{"formula": "double perovskite TmBa2SbO6", "xc": "r2SCAN", "remark": "4f levels left out", "E_hull [meV/atom]": 0.0, "theoretical density [g/cc]": 7.49, "formation energy per atom including spin-orbit coupling [eV atom⁻¹]": -2.990}
{"formula": "ULi2S3", "sg": "C2/m", "xc": "r2SCAN", "N(EF) [per eV per atom]": 0.17}